Simulation summary

compound, space group, case, theory, remark, migration energy in the (0 0 1) plane [eV], max. E_TS over solute jumps [eV]
4H-silicon carbide, P6_3mc, "Al–vacancy pair moving on the Si sublattice, -2 charge state, unpaired electrons: 3", DFT-HSE06, "The lowest form has the vacancy as far from the guest as the definition allows, so they may repel, and be kept together only by the definition; If the spin changes on the way, to 1 unpaired electrons, the barrier in r2SCAN could be as low as 3.64 eV; If the spin changes on the way, to 1 unpaired electrons, the barrier in HSE06 could be as low as 3.69 eV", 3.80, 2.77